At the mBEEF level, Cl3Ge in R-3 shows a calculated bandgap energy of 4.04 eV.

At the HSE06+D3(BJ) level, SSb2SeTe in C2/m shows a calculated bandgap energy of 0.25 eV.

At the r2SCAN meta-GGA level, MnPt6Rh2 in C2/m (remark: not the ground state; doubtful) shows a ΔH_f of -0.21 eV atom⁻¹.

According to r2SCAN meta-GGA, CdHg2MgTe4 in I-42m has a mean atomic volume of 35.0 Å3/atom.